First-principles data

compound	symmetry	method	unit cell dimension a [Å]	theoretical density [g/cm3]	average nearest-neighbor distance ⟨dNN⟩ [Å]	average distance between Cu and its 4 nearest neighbours [Å]
Cu6ZnO8	Fm-3m	r2SCAN meta-GGA	9.024	5.195	1.905	1.883